First-principles data

Within rev-vdW-DF2, an ordered monolayer of the phosphonic acid C12H27O3P (R-PO(OH)2 → RPO3* + H2, R = dodecyl) on pristine (111) facet of Rh (3.22 × 10¹⁴ molecules/cm², 1 per cell) (remark: this kind of calculation missed its lab check; such tilts were far too large) is found to have an off-normal tilt of the molecular chains of 57 degrees.
An ordered monolayer of the carboxylic acid C19H38O2 (R-COOH → RCOO* + H*, R = octadecyl, H* on a surface anion) on (001) face of bare monoclinic ZrO2 (3.73 × 10¹⁴ molecules/cm², 1 per cell) was studied in rev-vdW-DF2 (remark: this kind of calculation missed its lab check; such tilts were far too large; includes a rearrangement of the surface), where its off-normal tilt of the molecular chains equals 49 degrees.